Task: estimate the optPBE-vdW result for a neutral O monovacancy (site 1 of 6) in MgSc₂VO₆ (P1, #1) (30-site supercell, all Δμ = 0 relative to the elemental phases) (remark: doubtful: it includes the strain energy of another functional's geometry).
Answer: ΔEf 5.86 eV

Q: What does TASK give for the (10-10) surface of GaBiTe2 (R-3m) (7.6 Å film)?
A: The electron affinity is 3.90 eV.